Simulation summary

Task: estimate the r²SCAN result for an O atom (bonded to 2 In and 1 Zn; 3.99 Å from the defect) at an O vacancy (charge +2; the missing O was bonded to 1 In and 3 Zn; nearest metals In at 2.0 Å, Zn at 2.4 Å, Zn at 2.4 Å, Zn at 2.5 Å and Zn at 3.1 Å) in amorphous multicomponent oxide with In, Ga and Zn cations in a mole ratio of 1:1:4 (remark: not checked against measurements; a learned potential made the glass; without the cell's charged background, about 0.2 eV higher per unit of positive charge; with the core hole its sign may differ).
Answer: initial-state O 1s binding-energy shift (relative to its element's mean in the defect-free film) -0.20 eV and initial-state O 1s binding-energy shift (relative to the same atom without the defect) -0.04 eV

Task: estimate the HSE06 (partly with r2SCAN force constants) + Boltzmann transport (3- and 4-phonon and isotope scattering) result for β-silicon carbide (remark: only informally compared with measurements).
Answer: lattice thermal conductivity at 200 K 1010 W/(m K), lattice thermal conductivity at 300 K 541 W/(m K), lattice thermal conductivity at 400 K 364 W/(m K) and lattice thermal conductivity at 600 K 220 W/(m K)
In experiments on SiC (F-43m), the thermal conductivity is 4.9 W/(cm K) (β).

Task: estimate the r2SCAN with a full core hole result for an O atom (neighbours Ga at 1.91 Å (which has 5 O), Zn at 2.08 Å (4 O), Zn at 2.09 Å (4 O), In at 2.21 Å (6 O); 2.25 Å from the defect) at an O vacancy (charge +2; the missing O was bonded to 1 In, 1 Ga and 2 Zn; nearest metals Zn at 1.7 Å, In at 2.3 Å, Ga at 2.5 Å, Zn at 3.1 Å and Zn at 3.3 Å) in amorphous multicomponent oxide with In, Ga and Zn cations in a mole ratio of 1:1:2 (broadening = 1 eV, energy calibrated to expt. ZnO peak) (remark: not checked against measurements; a learned potential made the glass; includes a lasting rearrangement of the glass).
Answer: peak cross-section of the O K-edge absorption (1st of 3 peaks) 0.98 Mb, peak cross-section of the O K-edge absorption (2nd of 3 peaks) 1.19 Mb and peak cross-section of the O K-edge absorption (3rd of 3 peaks) 0.38 Mb

Task: estimate the PBEsol (partly with r2SCAN force constants) + T-matrix and Boltzmann transport result for Y incorporated on the Zn sublattice in wurtzite zinc oxide (charge state +1, free-carrier scattering neglected, defect concentration 1 × 10²⁰ cm⁻³) (remark: the same calculation in r2SCAN missed its lab check on dopants that give free carriers; the defect's scattering is probably a little low; the longest shear waves are probably too slow).
Answer: mean phonon-defect scattering rate from the force-constant change alone (0.5 THz) 0.32 ns⁻¹ and mean phonon-defect scattering rate from the force-constant change alone (1 THz) 4.6 ns⁻¹

Q: What does RPBE//r2SCAN+rVV10 give for the etch step (*N)2SiF2 + HF(g) + iPrOH(g) → (*N)SiF3 + *NH + CH3(CH(CH3)(OH))(g) (HF breaking the Si-N back bond, with iPrOH as the proton's relay; once the site has reacted with 1 HF; the site also has a dative bond to *NH2) on (0001) face of beta-Si3N4 carrying 6.0 NH2 and 6.0 NH groups per square nanometer (in-plane cell area of 1.50 nm²) (remark: not checked against measurements; a better way to the gas may need less)?
A: The desorption energy of the gaseous product is 0.04 eV.

Task: estimate the HSE06 ΔSCF on r2SCAN+rVV10 geometries result for a C atom (in C9H17HfN2; bonded to H, 2 C and Hf; one of 5 alike) of the adsorbed product of the step O-H* + HfCp(NMe2)3 → O-Hf(C5H5)(NMe2)2* + HNMe2 on α-cristobalite SiO2(101) with 4.9 single silanols per nm² (coverage 0.61 per nm²) (remark: not checked against measurements; the product may have lower forms).
Answer: core-level C 1s binding-energy shift (relative to C bonded to H, 2 C and Hf in gaseous HfCp(NMe2)3) 0.37 eV

Task: estimate the CCSD(T)//ωB97X-D3(BJ) result for gas-phase Cl⁺ formation via e⁻ + CaCl → Ca + Cl⁺ + 2e⁻ (remark: not checked against measurements).
Answer: thermochemical threshold energy at 0 K 16.99 eV

Q: What does r2SCAN+rVV10 give for a substrate-free ZrO2 film 5 cation layers thick, cut parallel to the (-111) plane of the monoclinic P21/c crystal (O → NH substitution, 4 per 44 Å² on each side) (remark: not checked against measurements)?
A: The mean bond length of O bound to 3 cations (at the surface) is 2.12 Å, the mean Bader charge of O bound to 3 cations (at the surface) is -1.33 e, the mean bond length of O bound to 4 cations (at the surface) is 2.21 Å and the mean Bader charge of O bound to 4 cations (at the surface) is -1.37 e.

Task: estimate the r²SCAN result for Ir incorporated on the Hf sublattice in m-hafnium oxide (N↑ − N↓ equivalent to 0 μB at q = -1 and 1 μB at q = -2) (remark: a lower electronic state was found; one charge is never the lowest (negative U); the carrier changes its orbital on the way; one vibration describes it poorly; from an extrapolated curve; such barriers missed their lab check, and real ones can be far lower).
Answer: classical capture barrier from the configuration-coordinate curves (electron capture at charge -1) 0.49 eV and Marcus capture barrier (electron capture at charge -1) 0.30 eV

Q: What does LC-ωPBE-D3(BJ)/SMD//B3LYP-D4 with no outer waters give for the aqueous conversion of [Bi(H2PO4)(H2O)7]²⁺ (square antiprismatic, singlet, ligand bound by 1 phosphoryl O, protonated at phosphoryl O ×2) to [Bi(H2PO4)(H2O)6]²⁺ (capped trigonal prismatic, singlet, ligand bound by 1 phosphoryl O, protonated at phosphoryl O ×2) (balanced by liquid water; ligand, in any protonation state: phosphate) (remark: not checked against measurements)?
A: The standard Gibbs energy change at 25 °C is -3.4 kJ/mol.

Task: estimate the transition-state theory on PBEsol with r2SCAN+rVV10's prefactor result for a single Ir adatom at an A step (with a square microfacet) of Ir(111) (remark: the same calculation in r2SCAN+rVV10 missed its lab check on barriers; the prefactor is assumed, and may be tenfold off).
Answer: rate per path of descending the step by exchange (25 °C) 46000 s⁻¹, rate per path of descending the step by exchange (100 °C) 1.6e+06 s⁻¹, rate per path of descending the step by exchange (250 °C) 9.8e+07 s⁻¹ and rate per path of descending the step by exchange (400 °C) 9.5e+08 s⁻¹

Task: estimate the transition-state theory with Eckart tunneling on PW6B95-D3(BJ)//ωB97X-D3(BJ) result for the gas-phase proton-transfer reaction Si(CH3)4 + HCOOH → Si(CH3)3(OCHO) + CH4 (remark: the same calculation in ωB97M-V missed its lab check on rates).
Answer: log10 of the rate constant in cm³ molecule⁻¹ s⁻¹ (100 °C, high-pressure limit) -37.6, log10 of the rate constant in cm³ molecule⁻¹ s⁻¹ (200 °C, high-pressure limit) -32.8, log10 of the rate constant in cm³ molecule⁻¹ s⁻¹ (300 °C, high-pressure limit) -29.5 and log10 of the rate constant in cm³ molecule⁻¹ s⁻¹ (400 °C, high-pressure limit) -27.2

Task: estimate the binary-encounter-Bethe (BEB) theory on Hartree-Fock orbitals with an ωB97M-V threshold result for gaseous Mo(vinyl)F5 (name: pentafluoro(vinyl)molybdenum) (remark: not checked against measurements; Hartree-Fock's electronic state may differ from DFT's).
Answer: electron-impact ionization rate coefficient (Maxwellian electrons, kT = 2 eV) 7.2e-17 m³/s, electron-impact ionization rate coefficient (Maxwellian electrons, kT = 3 eV) 7.8e-16 m³/s, electron-impact ionization rate coefficient (Maxwellian electrons, kT = 5 eV) 7.1e-15 m³/s and electron-impact ionization rate coefficient (Maxwellian electrons, kT = 10 eV) 5.2e-14 m³/s

Q: What does scalar-relativistic Hartree-Fock give for a free pair of neutral magnesium and osmium atoms (for the lowest-energy unrestricted determinant found) (remark: unlike r2SCAN's)?
A: The net number of unpaired spins (0.6 Å apart) is 2, the net number of unpaired spins (0.9 Å apart) is 2, the net number of unpaired spins (1.3 Å apart) is 2, the net number of unpaired spins (1.5 Å apart) is 4, the net number of unpaired spins (1.6 Å apart) is 4 and the net number of unpaired spins (1.8 Å apart) is 4.

Q: What does rev-vdW-DF2 give for atomic boron adsorbed on molybdenum (111) (remark: this method missed its lab check)?
A: The formation energy (against BH3(g) and H2(g)) is -1.20 eV.

Task: estimate the CCSD(T)//ωB97X-D3(BJ) result for the gas-phase dissociative ionization e⁻ + SnEtCl2 → SnEtCl + Cl⁺ + 2 e⁻ (remark: not checked against measurements).
Answer: thermochemical threshold energy at 0 K 15.45 eV

Q: What does harmonic transition-state theory on optB88-vdW//rev-vdW-DF2 give for SiHCl2* → SiHCl* + Cl* on the Si-terminated (10-11) surface of hexagonal MoSi2 (remark: the same calculation in rev-vdW-DF2 missed its lab check on barriers)?
A: The log10 of the forward rate constant in s⁻¹ (200 °C) is 11.6, the log10 of the forward rate constant in s⁻¹ (300 °C) is 11.7, the log10 of the forward rate constant in s⁻¹ (400 °C) is 11.8 and the log10 of the backward rate constant in s⁻¹ (300 °C, per site at unit coverages) is 5.8.

Q: What does r2SCAN+rVV10 give for the reaction [C4H9S]* + Hf(NMe2)4 → NMe2* + [C4H9S]Hf(NMe2)3 (Hf(NMe2)4 = tetrakis(dimethylamido)hafnium) at a full inhibitor layer of butanethiol (bound by BuSH → C4H9S* + ½ H2; 5.7 per nm²), less one molecule per cell, on bare Ru(0001) surface (supercell area of 1.57 nm²) (remark: not checked against measurements; from a constrained structure, not a true saddle)?
A: The transition-state energy (relative to the separated reactants) is 3.69 eV and the activation barrier (from the adsorbed state) is 4.35 eV.

Q: What does HSE06 + Boltzmann transport with a constant mean free path give for As2 Ca1 Pd2 (I4/mmm, #139) (cell and coordinates from the r²SCAN meta-GGA) (remark: the same calculation in r2SCAN missed its lab check)?
A: The apparent carrier density from the size of the mean Hall coefficient at 295 K is 14.2 ×10²² cm⁻³ and the Hall mobility at 295 K per nm of mean free path is 0.303 cm²/(V s).

Q: What does transition-state theory on HSE06-D3(BJ)//r2SCAN+rVV10 give for the reaction O-[C3H9Si]* + Ru(EtCp)2 → O-Ru(EtCp)* + [C3H9Si]EtCp (Ru(EtCp)2 = bis(ethylcyclopentadienyl)ruthenium) at a full inhibitor layer of (dimethylamino)trimethylsilane (bound by SiMe3(NMe2) + H* → SiC3H9* + C2H7N; 2.8 per nm²), less one molecule per cell, on Cu2O(100) with a bridging OH density of 5.6 nm⁻², as a model of the native oxide on Cu (1.43 nm² supercell, gas pressure 10 Pa) (remark: not checked against measurements; from a constrained structure, not a true saddle; the final products' energy is unknown; with estimated vibrations)?
A: The log10 of the net rate per site in s⁻¹, ignoring competing reactions (150 °C) is -56.2, the log10 of the net rate per site in s⁻¹, ignoring competing reactions (250 °C) is -45.7 and the log10 of the net rate per site in s⁻¹, ignoring competing reactions (350 °C) is -38.6.

Task: estimate the HSE result for In_Se defect in a free-standing 2H-MoSe2 monolayer (remark: such sites, shapes and spins missed their lab check).
Answer: net spin moment (charge +1) 0.0 μB, distance from the In atom to its nearest neighbour, Mo (charge +1) 3.59 Å, Bader charge of the In atom (charge +1) 0.59 e, distance from the In atom to its nearest neighbour, Mo (charge 0) 3.38 Å, Bader charge of the In atom (charge 0) 0.51 e and net spin moment (charge -1) 2 μB

Task: estimate the r2SCAN+rVV10 result for a shorted capacitor of polar (Pca21) Hf0.5Zr0.5O2 (001) on W(110) and under Mo(110) (8 cation planes thick, ordered alloy, bcc W and bcc Mo strained to fit the film, abrupt single-domain model, polarization counted from cubic fluorite, polarized away from the top interface, at the interface that the polarization points away from) (remark: not checked against measurements).
Answer: distance from the film's outermost cations to the electrode's first plane 2.80 Å, buckling of the electrode's first plane 0.28 Å, Bader charge of the nearer half of the electrode 3.13 e/nm², mean Bader charge of the film's outermost O -1.24 e and greatest height of the film's O beyond its outermost cations 1.49 Å

Q: What does HSE give for the H interstitial in cubic boron arsenide (most stable configuration of each charge state) (remark: not checked against measurements)?
A: The relaxation volume (charge -1, Fermi level at the valence band top) is 6.4 Å³, the relaxation volume (charge -1, Fermi level at the conduction band bottom) is 7.5 Å³, the slope of the formation energy with tensile biaxial strain in the (001) plane (charge -1, Fermi level at the valence band top) is -88 meV/%, the slope of the formation energy with tensile strain under uniaxial stress along [110] (charge -1, Fermi level at the valence band top, minimum over orientations) is -68 meV/% and the slope of the formation energy with tensile strain under uniaxial stress along [110] (charge -1, Fermi level at the valence band top, maximum over orientations) is -19 meV/%.

Task: estimate the rev-vdW-DF2 on r2SCAN+rVV10 geometries result for one Ne atom in hydrogenated amorphous silicon carbonitride (SiCN:H) with 21% H (modelled as Si46N32C26H28) (at one cell's lowest site, centred 2.35 Å from the nearest atom of the undisturbed glass, closest contact Ne to H 2.38 Å) (remark: not checked against measurements; the glass is a bond-switching model).
Answer: solution energy (from the free gas, negative if bound) -0.05 eV